[HSE06 + SOC] ordered Cd0.5Zn0.5Te (No. 115): intrinsic σ/τ along the a axis at 900 K = 0.00028 ×10¹⁸ per Ω m s, σcc/τ at zero doping and T = 900 K = 0.00026 ×10¹⁸ per Ω m s